Calculated properties

formula & space group & case & theory & remark & quadrupole coupling eQVzz/h of ⁹¹Zr [MHz] & net spin on the atom (in its Voronoi cell) [electrons] \\
\hline
monoclinic O2Zr & P2_1/c & Sr–Ta complex (Sr_{Zr}–Ta_{Zr}), charge 0, spin 1/2, about C1 symmetry, nucleus: Zr with 7 O at 1.98 to 2.47 Å, 2.1 Å from the atom with the most spin & DD-PBE0 on HSE06 geometries & this charge is never the stable one & -52.2 & -0.014 \\